| Compound | Symmetry | System | Functional | Remark | Result |
|---|---|---|---|---|---|
| tetragonal SrCaS2 | P4/mmm | +1.5% biaxial strain in the (001) plane | WC | - | cell volume per atom 25.3 Å3/atom |
| monoclinic In2GaAlP4 | Cm | -3.6% biaxial strain in the (100) plane | DFT-r2SCAN | without LO-TO splitting | ω_max(Γ) 441 cm^-1 |